Calculated properties

Task: estimate the GGA-PBEsol result for Ti on the Al site at the metastable symmetric Σ5 [001] tilt boundary with (310) boundary plane in θ-CuAl₂ (solute coverage of one atom per 0.91 nm²) (remark: not checked against measurements).
Answer: min E_seg vs. substitutional solute in bulk CuAl₂ (E_seg < 0: segregation favored) -0.76 eV